{"compound": "hexagonal Sc2ZnAl3", "space_group": "P63/mmc, No. 194", "method": "MACE-MPA-0 (machine-learned potential)", "polycrystalline shear modulus in the Voigt-Reuss-Hill approximation [GPa]": 64.64, "Hill-averaged Young's modulus [GPa]": 157.0, "C11 [GPa]": 180.3, "C12 [GPa]": 43.17, "C13 [GPa]": 50.17, "C33 [GPa]": 176.3}
{"compound": "monoclinic InGa4Al", "space_group": "C2/m, No. 12", "system": "(100) face, thickness t = 10.2 Å", "method": "GGA-PBEsol", "γ_surf [J m⁻²]": 0.63}
{"compound": "rhombohedral Sc2Ru3Co", "space_group": "R-3m, No. 166", "method": "GGA-PBEsol", "DOS near E_F (about ±0.4 eV) [states/eV per atom]": 1.054, "near-E_F spin polarization [%]": -14.34, "largest local spin magnetic moment μ_spin [Bohr magnetons]": 0.578}
{"compound": "monoclinic NbSn2Se3S3", "space_group": "Cm, No. 8", "method": "r2SCAN+D3(BJ)", "DOS near E_F (about ±0.4 eV) [states/eV per atom]": 0.242, "excess enthalpy over a mechanical mixture of C2/m NbSn2S6 and C2/m NbSn2Se6 [meV atom⁻¹]": -7.155}
{"compound": "monoclinic ZrF4", "space_group": "P21/c, No. 14", "system": "(001) face, thickness t = 7.7 Å", "method": "WC", "remark": "doubtful: it includes the strain energy of another functional's geometry", "γ_surf [J m⁻²]": 0.57}
{"compound": "Cs4RuO4", "space_group": "C2/m", "system": "(010) surface, 6.6 Å film", "method": "GGA-PBEsol", "IP [eV]": 1.12}
{"compound": "CaZn", "space_group": "R-3m", "system": "(11-20) surface, 8.7 Å film", "method": "HSE06 hybrid DFT", "calculated band gap [eV]": 0.00}
{"compound": "tetragonal La2Au4Al3Si", "space_group": "P-4m2, No. 115", "system": "Pt replacing Au (PtAu) (site 1 of 3), 1 in every 16 substituted", "method": "r2SCAN meta-GGA", "cell parameter a [Å]": 4.430, "c-axis length [Å]": 10.39, "average nearest-neighbor distance at the 4-coordinate dopant site [Å]": 2.533, "relative variation of the volume per atom [%]": -0.390}